* TiYSi<sub>3</sub> [No. 194]: r2SCAN meta-GGA ε<sub>2</sub>^inter(3 eV) 18, ε<sub>2</sub>^inter(5 eV) 11
* Al<sub>3</sub>Cu<sub>2</sub>NiHfY<sub>2</sub> [No. 38]: r2SCAN meta-GGA ε<sub>2</sub>^inter(3 eV) 13, ε<sub>2</sub>^inter(5 eV) 8.6
* InY<sub>3</sub>O [No. 194]: r2SCAN meta-GGA ε<sub>2</sub>^inter(3 eV) 7.5, ε<sub>2</sub>^inter(5 eV) 5.9
* MgBi2 [Cmcm]: r2SCAN+rVV10 ε<sub>2</sub>^inter(0.5 eV) 72, ε<sub>2</sub>^inter(0.75 eV) 50, ε<sub>2</sub>^inter(1 eV) 53, ε<sub>2</sub>^inter(1.25 eV) 44, ε<sub>2</sub>^inter(1.5 eV) 25, ε<sub>2</sub>^inter(2 eV) 18
* InPd<sub>4</sub>La<sub>2</sub>As<sub>3</sub> [No. 115]: r2SCAN meta-GGA ε<sub>2</sub>^inter(3 eV) 10, ε<sub>2</sub>^inter(5 eV) 8.6
* MgCuAu2 [Fm-3m]: r2SCAN meta-GGA ε<sub>2</sub>^inter(3 eV) 6.0, ε<sub>2</sub>^inter(5 eV) 3.3
* Pt<sub>9</sub>ZrSc<sub>2</sub> [No. 123]: r2SCAN meta-GGA ε<sub>2</sub>^inter(0.5 eV) 12, ε<sub>2</sub>^inter(0.75 eV) 24, ε<sub>2</sub>^inter(1 eV) 17, ε<sub>2</sub>^inter(1.25 eV) 18, ε<sub>2</sub>^inter(1.5 eV) 21, ε<sub>2</sub>^inter(2 eV) 36
* Zn<sub>5</sub>Ag<sub>6</sub>Sc [No. 65]: r2SCAN meta-GGA ε<sub>2</sub>^inter(3 eV) 9.2, ε<sub>2</sub>^inter(5 eV) 4.0
* CuRhTa [No. 40]: r2SCAN meta-GGA ε<sub>2</sub>^inter(3 eV) 24, ε<sub>2</sub>^inter(5 eV) 13
* AgPd<sub>2</sub>La [No. 166]: r2SCAN meta-GGA ε<sub>2</sub>^inter(0.5 eV) 44, ε<sub>2</sub>^inter(0.75 eV) 32, ε<sub>2</sub>^inter(1 eV) 20, ε<sub>2</sub>^inter(1.25 eV) 11, ε<sub>2</sub>^inter(1.5 eV) 10, ε<sub>2</sub>^inter(2 eV) 14
* Ti<sub>4</sub>C<sub>3</sub>P [No. 166]: r2SCAN meta-GGA ε<sub>2</sub>^inter(3 eV) 15, ε<sub>2</sub>^inter(5 eV) 11
* Ni<sub>3</sub>Mg<sub>2</sub>Ge<sub>2</sub> [No. 160]: r2SCAN meta-GGA ε<sub>2</sub>^inter(0.5 eV) 67, ε<sub>2</sub>^inter(0.75 eV) 33, ε<sub>2</sub>^inter(1 eV) 24, ε<sub>2</sub>^inter(1.25 eV) 22, ε<sub>2</sub>^inter(1.5 eV) 13, ε<sub>2</sub>^inter(2 eV) 10
* PtPdNiMn [No. 47]: r2SCAN meta-GGA ε<sub>2</sub>^inter(0.5 eV) 23, ε<sub>2</sub>^inter(0.75 eV) 33, ε<sub>2</sub>^inter(1 eV) 36, ε<sub>2</sub>^inter(1.25 eV) 29, ε<sub>2</sub>^inter(1.5 eV) 23, ε<sub>2</sub>^inter(2 eV) 23
* Au<sub>2</sub>AgK<sub>3</sub>Cl<sub>9</sub> [No. 164]: r2SCAN+rVV10 ε<sub>2</sub>^inter(0.5 eV) 56, ε<sub>2</sub>^inter(0.75 eV) 16, ε<sub>2</sub>^inter(1 eV) 9.1, ε<sub>2</sub>^inter(1.25 eV) 4.1, ε<sub>2</sub>^inter(1.5 eV) 1.8, ε<sub>2</sub>^inter(2 eV) 0.88
* Ga<sub>3</sub>WTi<sub>4</sub> [No. 139]: r2SCAN meta-GGA ε<sub>2</sub>^inter(3 eV) 22, ε<sub>2</sub>^inter(5 eV) 12
* PtLaH<sub>5</sub> [No. 15]: r2SCAN meta-GGA ε<sub>2</sub>^inter(3 eV) 2.6, ε<sub>2</sub>^inter(5 eV) 6.5